DFT results

Formula, Space group, System, Functional, Remark, Result, expt.
4H-SiC, P63mc, +1% biaxial strain in the (0001) plane, PBE, -, lowest zone-centre optic mode frequency (negative when imaginary) 190.9 cm^-1, -
MnZnTiO4, "Imma, orthorhombic", -, SevenNet-0 (machine-learned potential), -, lowest zone-centre optic mode frequency (negative when imaginary) -104.1 cm^-1, -
TaNiSi2, "I4/mmm, tetragonal", -, PET-OMat-S (machine-learned potential), -, lowest zone-centre optic mode frequency (negative when imaginary) -140.8 cm^-1, -
ScInN2, "P4/mmm, tetragonal", uniaxial strain ε = -0.75% along [001], PET-OMat-S+D3(BJ) (machine-learned potential), -, lowest zone-centre optic mode frequency (negative when imaginary) 158.9 cm^-1, -
WSTe, -, "free-standing 2D crystal, biaxial in-plane strain ε = -1%", Stillinger-Weber (force field), -, lowest zone-centre optic mode frequency (negative when imaginary) 141.7 cm^-1, -
titanium orthosilicate, "Cmmm, orthorhombic", -1% equibiaxial strain in (001), PET-OMat-S (machine-learned potential), -, lowest zone-centre optic mode frequency (negative when imaginary) 97.14 cm^-1, -
TiPt2NiSi4, "Pm, monoclinic", -, PET-OMat-S (machine-learned potential), -, lowest zone-centre optic mode frequency (negative when imaginary) 75.00 cm^-1, -
Li3Zn2Bi2, "C2/m, monoclinic", -, PET-MAD-S 1.6 (machine-learned potential), -, lowest zone-centre optic mode frequency (negative when imaginary) 25.85 cm^-1, -
W2Co3Ni3, "Pmmm, orthorhombic", -, PET-OMat-S (machine-learned potential), -, lowest zone-centre optic mode frequency (negative when imaginary) 114.5 cm^-1, -
SnSiO4, P2, -, rigid-ion Morse (force field), -, lowest zone-centre optic mode frequency (negative when imaginary) 23.59 cm^-1, -
hexagonal diamond Si, P63/mmc, "+1% uniaxial strain along [1-100], other dimensions held", PBEsol, -, lowest zone-centre optic mode frequency (negative when imaginary) 95.02 cm^-1, -
rock-salt LaSb, Fm-3m, +1% biaxial strain in the (001) plane, PBEsol, -, lowest zone-centre optic mode frequency (negative when imaginary) 122.7 cm^-1, -
Ge3Si5, "Cmm2, orthorhombic", uniaxial strain ε = -1.6% along [010], r2SCAN, -, lowest zone-centre optic mode frequency (negative when imaginary) 97.77 cm^-1, -
MgCrO2, "P4/mmm, tetragonal", -, PBEsol, not the ground state, lowest zone-centre optic mode frequency (negative when imaginary) 69.98 cm^-1, -
L10 PtPd, P4/mmm, -1% biaxial strain in the (001) plane, PBEsol, -, lowest zone-centre optic mode frequency (negative when imaginary) 146.9 cm^-1, -
LiBi, "P4/mmm, tetragonal", uniaxial strain ε = +2.4% along [100], PBEsol, "doubtful: the k-mesh, or the interpolation on it, may be too coarse", lowest zone-centre optic mode frequency (negative when imaginary) 184.4 cm^-1, -
NiSc, "Pm-3m, cubic", "+3% biaxial strain parallel to (001), zero out-of-plane strain", MACE-MPA-0 (machine-learned potential), -, lowest zone-centre optic mode frequency (negative when imaginary) 145.2 cm^-1, -
antiperovskite Ca3NBi, "Pm-3m, cubic", -, PBEsol, -, lowest zone-centre optic mode frequency (negative when imaginary) 98.01 cm^-1, -
elpasolite caesium lithium yttrium chloride, -, uniaxial strain ε = +2% along [110], PBEsol, -, lowest zone-centre optic mode frequency (negative when imaginary) 33.51 cm^-1; average high-frequency dielectric constant 3.047; direction-averaged n(0) 1.746, unstrained Cs2LiYCl6 (Fm-3m): refractive index 1.81 (at 305 nm)
YAlN2, "R-3m, rhombohedral", -, PBE, -, lowest zone-centre optic mode frequency (negative when imaginary) 156.2 cm^-1, -
Li4AgF5, "I4/mmm, tetragonal", -, PET-MAD-S 1.6 (machine-learned potential), -, lowest zone-centre optic mode frequency (negative when imaginary) -152.5 cm^-1, -
Al2Se2Te, "R3m, rhombohedral", -, LDA, -, lowest zone-centre optic mode frequency (negative when imaginary) -66.18 cm^-1, -
BiSbTe3, -, "free-standing 2D crystal, biaxial in-plane strain ε = +4.5%", PBE, -, lowest zone-centre optic mode frequency (negative when imaginary) 40.71 cm^-1, -
CdZnTe2, "P3m1, trigonal", -, r2SCAN, -, lowest zone-centre optic mode frequency (negative when imaginary) 35.15 cm^-1, -
aluminium antimonide, -, "free-standing 2D crystal, -1.5% in-plane uniaxial strain perpendicular to the shortest lattice vector", PBEsol, -, lowest zone-centre optic mode frequency (negative when imaginary) 52.02 cm^-1, -
Ga5SbAs6, P3m1, -, GFN1-xTB (tight binding), -, lowest zone-centre optic mode frequency (negative when imaginary) -28.73 cm^-1, -
Hf3MoSi4, Pm, -, PET-OMat-S (machine-learned potential), -, lowest zone-centre optic mode frequency (negative when imaginary) 115.4 cm^-1, -
CrMoCSi, "R3m, rhombohedral", -, PBEsol, -, lowest zone-centre optic mode frequency (negative when imaginary) 127.7 cm^-1, -
CuInBr4, P2/m, -, LDA, -, lowest zone-centre optic mode frequency (negative when imaginary) 16.19 cm^-1, -
GeSi2, C2/m, +2.4% uniaxial strain along [100], Tersoff (force field), -, lowest zone-centre optic mode frequency (negative when imaginary) 152.6 cm^-1, -
HfPtS2Se2, "Pm, monoclinic", -, r2SCAN+rVV10, -, lowest zone-centre optic mode frequency (negative when imaginary) 68.66 cm^-1, -
Y6InGaN8, "C2/m, monoclinic", -, PET-OMAD-S (machine-learned potential), -, lowest zone-centre optic mode frequency (negative when imaginary) -49.17 cm^-1, -